crystal	symmetry	case	method	remark	result
ordered Hf0.25Zr0.75O2	P1	-	PBE	-	direction-averaged hole mass mh (harmonic mean) 1.892 m0; mixing energy relative to HfO2 and ZrO2 in the Pca21 structure 0.368 meV per atom
ordered Hf0.4Zr0.6S2	C2/m	-	r2SCAN	doubtful: differences from other cells or methods may come from unequal k-meshes, smearings or other settings	direction-averaged hole mass mh (harmonic mean) 0.801 m0
silicon(IV) sulfide (SiS2)	P4_2/nmc	2D sheet, 4-layer slab	PBE+D3(BJ)	doubtful	direction-averaged hole mass mh (harmonic mean) 0.620 m0
MoSeTe	P-3m1	2D sheet, 4-layer slab	PBEsol	-	direction-averaged hole mass mh (harmonic mean) 0.770 m0